Crystal; Space group; Case; Functional; Remark; Result
interface between Mn3Cd and a-SiO2; -; -; DFT (r2SCAN); a learned potential made the glass; "gate electrode EWF 3.84 eV; vacuum work function of the separated metal slab 3.94 eV; work of separation with slabs frozen at the interface geometry 0.428 J m-2"
B2 PrMg(100)/rhombohedral La4Ti3O12(10-14), fit 2; -; -; r²SCAN+rVV10; this method failed a lab check: work of separation; work of separation per unit area 1.58 J m-2
YTaN2; Pnma; (102) surface; DFT (r2SCAN); -; specific surface energy 2.14 J m-2
cubic MgS(100)/fergusonite GdNbO4(010); -; -; r²SCAN+rVV10; -; "work of separation per unit area 1.32 J m-2; shortest distance across the interface 2.04 Å; interfacial dipole shift 0.263 eV"
cubic SrF2(110)/cubic InP(110); -; -; r²SCAN+rVV10; -; "work of separation per unit area 0.762 J m-2; shortest distance across the interface 2.24 Å; interfacial dipole shift -2.03 eV"
solid solution of oxygen in aluminum at a temperature of 900 K; -; -; DFT (r2SCAN); -; "ΔG_seg at grain boundaries -0.316 eV; segregation energy at the most favorable site -0.207 eV; solute-induced volume change ΔV per solute atom 9.61 Å^3"
chalcopyrite MgGeAs2(001)/cubic InP(100) heterojunction; -; -; r²SCAN+rVV10 with HSE06 band edges; -; "valence-band edge of MgGeAs2 above that of InP 0.238 eV; conduction-band edge of MgGeAs2 above that of InP 0.369 eV"
SiC(100) (F-43m)/cubic SrS(100); -; -; r²SCAN+rVV10; -; "work of separation per unit area 2.26 J m-2; shortest distance across the interface 1.85 Å; interfacial dipole shift 4.07 eV"
interface between CoSr and a-Al2O3; -; -; DFT (r2SCAN); a learned potential made the glass; "vacuum work function of the separated metal slab 2.59 eV; work of separation with slabs frozen at the interface geometry 2.19 J m-2"
rhombohedral RbTbSe2(10-11)/tetragonal CuAlSe2(110) heterojunction; -; -; r²SCAN+rVV10 with HSE06 band edges; 4f levels left out; "valence-band edge of RbTbSe2 above that of CuAlSe2 0.154 eV; conduction-band edge of RbTbSe2 above that of CuAlSe2 0.383 eV"
cubic La2Hf2O7(110)/half-Heusler TaRuSb(110); -; -; r²SCAN+rVV10; -; "work of separation per unit area 1.15 J m-2; shortest distance across the interface 1.93 Å; interfacial dipole shift -1.49 eV"
pyrochlore Ca2Ta2O7(110)/fluorite CaF2(110) heterojunction; -; -; r²SCAN+rVV10 with HSE06 band edges; -; "valence-band edge of Ca2Ta2O7 above that of CaF2 3.62 eV; conduction-band edge of Ca2Ta2O7 above that of CaF2 -2.16 eV"
trigonal Sb2Te(0001)/triclinic HfZrO4(001) [baddeleyite (001)]; -; -; r²SCAN+rVV10; -; "shortest distance across the interface 2.84 Å; interfacial dipole shift -0.380 eV"
α-CdP2(100)/c-BN(110); -; -; r²SCAN+rVV10; -; "work of separation per unit area 0.464 J m-2; shortest distance across the interface 2.16 Å; interfacial dipole shift -0.652 eV"
hexagonal LaSeF(10-10)/orthorhombic LaYO3(001); -; -; r²SCAN+rVV10; -; "work of separation per unit area 0.934 J m-2; shortest distance across the interface 2.17 Å; interfacial dipole shift -0.201 eV"
trigonal Ta2C(01-11)/orthorhombic BaTiO3(010); -; -; r²SCAN+rVV10; this method failed a lab check: work of separation; work of separation per unit area 2.27 J m-2